DFT results

[r²SCAN with spin-orbit coupling, by independent particles and with the shift to HSE06's gap, at long wavelengths] CsBr2Cl (space group Pmc21), gap: HSE06, wavelength: 589, thickness: 500: zero-frequency IPA refractive index n(0) including spin–orbit interaction = 2.04, static birefringence Δn (IPA, with SOC) = 0.711